When perovskite calcium zirconium sulfide is calculated with AMSET without the carriers' screening of phonons (r2SCAN's bands fitted to HSE06's, with spin-orbit coupling), the p-type carrier mobility at 600 K computed with AMSET is 11 cm2/V·s, the (S²σ)_max for hole doping (AMSET, T = 600 K) is 4.2 μW/(cm K²), the AMSET-predicted Seebeck coefficient α at n_h = 10¹⁹ cm⁻³ and T = 600 K is 320 uV/K, the peak p-type ZT at 600 K with an assumed lattice thermal conductivity is 0.19, the AMSET-calculated p-type mobility at 600 K along the axis with the second-highest mobility is 7 cm2/V·s and the polar optical phonon scattering rate of holes in the pure crystal at 600 K is 253.0 per ps.

When ThNiSn (F-43m) is calculated with r2SCAN+rVV10, the net magnetic moment μ is 0.00 μ_B/atom.

We ran DFT-HSE06 on Cs2MnTe2 (Ibam) (temperature: 300) (remark: without scattering by spins) and found that its κ_ph at room temperature along the most thermally conductive direction, from the BTE at the HSE06 level is 0.84 W m⁻¹ K⁻¹, its κ_L,avg (300 K, isotopically pure, BTE, HSE06) is 0.54 W m⁻¹ K⁻¹, its aa component of the lattice thermal conductivity tensor at room temperature (phonon Boltzmann equation, DFT-HSE06) is 0.41 W m⁻¹ K⁻¹, its κ_L along b at room temperature (BTE, HSE06) is 0.37 W m⁻¹ K⁻¹ and its lattice part of the thermal conductivity parallel to c at room temperature (Boltzmann transport theory, HSE06 hybrid DFT) is 0.84 W m⁻¹ K⁻¹.

When potassium monophosphide (P212121) is calculated with Boltzmann equation in r2SCAN, the relative coherence contribution to the lattice thermal conductivity at room temperature (BTE, r2SCAN) is 16.82 %, the lattice thermal conductivity anisotropy ratio κ_max/κ_min at room temperature (BTE, r2SCAN) is 1.99, the smallest principal value of the lattice thermal conductivity tensor at room temperature from the Boltzmann transport equation with r²SCAN is 0.81 W m⁻¹ K⁻¹, the mean fractional phonon linewidth at room temperature from r²SCAN Boltzmann transport calculations is 3.18 % and the direction-averaged lattice contribution to the thermal conductivity at room temperature from Boltzmann transport theory at the r2SCAN level is 1.08 W m⁻¹ K⁻¹.